tetragonal Ba$_2$ZrPbO$_6$ in P4/mmm by DFT (PBE) (remark: doubtful) => directional harmonic mean hole mass ⟨1/m$_h$*⟩⁻¹ 1.565 m_0
tetragonal hafnium zirconate (HfZrO$_4$) in I4$_1$/a, uniaxial [001] strain of -0.8% by optB88-vdW (remark: doubtful) => directional harmonic mean hole mass ⟨1/m$_h$*⟩⁻¹ 1.493 m_0
hexagonal diamond elemental silicon in P6$_3$/mmc, ε$_{biax}$ = +3% in the (0001) plane by SCC-DFTB (tight binding) => directional harmonic mean hole mass ⟨1/m$_h$*⟩⁻¹ 0.165 m_0, ΔE vs. the undeformed cell 24.58 meV atom⁻¹, average in-plane stress (tensile positive) 6.178 GPa [measured: unstrained Si (phase not stated): hole mass 0.56 m_e (4.2 K)]
triclinic InGa$_3$Al$_2$P$_2$As$_4$ in P1 by DFT (PBEsol) => directional harmonic mean hole mass ⟨1/m$_h$*⟩⁻¹ 0.167 m_0